{"formula": "trigonal Cs2RuF6", "sg": "P-3m1", "xc": "BLYP", "formation energy [eV atom⁻¹]": -2.60}
{"formula": "trigonal LaCrN2", "sg": "P3_121", "xc": "MACE-MPA-0 (machine-learned potential)", "formation energy [eV atom⁻¹]": -1.07}
{"formula": "orthorhombic Ti2TaSi3", "sg": "Cmmm", "xc": "DFT-PBEsol", "formation energy [eV atom⁻¹]": -0.52}
{"formula": "tetragonal MnFeAu4Zn2", "sg": "P4/mmm", "xc": "PET-OMat-S (machine-learned potential)", "formation energy [eV atom⁻¹]": -0.09}
{"formula": "tetragonal SrMgSb", "sg": "I4/mmm", "xc": "DFT-r2SCAN", "formation energy [eV atom⁻¹]": -0.87}
{"formula": "monoclinic ordered Sn2CdS1.5Te1.5", "sg": "Pm", "xc": "DFT-HSE06", "remark": "doubtful: it includes the strain energy of another functional's geometry", "formation energy [eV atom⁻¹]": -0.32}
{"formula": "triclinic AgBiS", "sg": "P1", "xc": "optB88-vdW", "formation energy [eV atom⁻¹]": -0.13}
{"formula": "monoclinic TaPtSe4", "sg": "P2/m", "xc": "DFT-r2SCAN", "remark": "doubtful: it includes the strain energy of another functional's geometry", "formation energy [eV atom⁻¹]": -0.57}